Crystal; Case; Functional; Remark; Alloy formation energy referenced to the corresponding InSe and InS sheets [meV/atom]
In4Se3S; sheet; PET-OMAD-S (machine-learned potential); doubtful: the cell and its end members may not have kept one structure; 2.534